First-principles data

Li2CdSiS4 (space group P-421m), Ag on Cd's site | the study of a defect (r2SCAN, against HSE06's band edges, with one trapped carrier's self-interaction removed) | defect formation energy at mid-gap under the most favorable growth conditions -0.22 eV
rhombohedral Ba8La6H32Se (space group R-3, rhombohedral) | r2SCAN+rVV10 | magnetization M 0.00 μB/atom